DFT results

Crystal & System & Theory & Remark & Tensile surface stress along the 5.06 Å in-plane lattice vector (compression negative) [N/m] & Transverse surface stress (90° to the 5.06 Å cell axis, tensile > 0) [N/m] & Magnitude of the shear component of the surface stress along the 5.06 Å axis [N/m] \\
\hline
free-standing Hf$_{0.5}$Zr$_{0.5}$O$_{2}$ slab (parent phase: polar orthorhombic Pca21, orientation: (010), cation layers: 6) & polar c axis, layer-by-layer Hf/Zr ordering, 4 adsorbed H$_{2}$O per face per 27 Å² surface unit cell & r2SCAN+rVV10 & not checked against measurements & -2.41 & -1.82 & 0.12 \\